{"formula": "CoPtFeMn", "sg": "P4mm", "xc": "DFT-PBE", "E_f [eV/atom]": -0.1}
{"formula": "Nb2LiNaO6", "sg": "R3", "xc": "DFT-r2SCAN", "E_f [eV/atom]": -2.8}
{"formula": "LaH2F", "sg": "P6/mmm", "xc": "DFT-PBEsol", "E_f [eV/atom]": -1.6}
{"formula": "fluorite-type SiO2", "xc": "DFT-r2SCAN", "remark": "doubtful: it includes the strain energy of another functional's geometry", "E_f [eV/atom]": -1.6, "expt.": "SiO2 (phase not stated): formation enthalpy = -911 kJ/mol (298 K, crystalline)"}
{"formula": "CsTlMnO2", "sg": "C2/m", "xc": "PBE+U", "E_f [eV/atom]": -1.5}
{"formula": "Ti2YCsO6", "sg": "P4/mmm", "xc": "DFT-PBE", "E_f [eV/atom]": -2.8}
{"formula": "Co8Si3Ge", "sg": "Pm", "case": "spins ferromagnetic", "xc": "DFT-r2SCAN", "remark": "doubtful: it includes the strain energy of another functional's geometry", "E_f [eV/atom]": -0.3}
{"formula": "SnSi4Ge5", "sg": "Imm2", "xc": "DFT-r2SCAN", "E_f [eV/atom]": 0.0}
{"formula": "SnHfO4", "sg": "I4_1/a", "xc": "SevenNet-0 (machine-learned potential)", "E_f [eV/atom]": -2.6}
{"formula": "Pb2CdCl6", "sg": "P3m1", "xc": "rev-vdW-DF2", "E_f [eV/atom]": -1.2}
{"formula": "TaSiC2", "sg": "Pmm2", "xc": "DFT-PBE", "remark": "doubtful: it includes the strain energy of another functional's geometry", "E_f [eV/atom]": 0.4}
{"formula": "Al3As2Sb", "sg": "Imm2", "xc": "rev-vdW-DF2", "E_f [eV/atom]": -0.4}
{"formula": "SnTiPb2O6", "sg": "Pmm2", "xc": "DFT-PBE", "E_f [eV/atom]": -1.8}
{"formula": "RuTaCN", "sg": "P-6", "xc": "DFT-PBEsol", "E_f [eV/atom]": 0.0}
{"formula": "BiSb3Te6", "case": "sheet", "xc": "BLYP", "remark": "doubtful: it includes the strain energy of another functional's geometry", "E_f [eV/atom]": -0.1}
{"formula": "Nb2BAs", "sg": "P6_3/mmc", "xc": "DFT-r2SCAN", "E_f [eV/atom]": -0.8}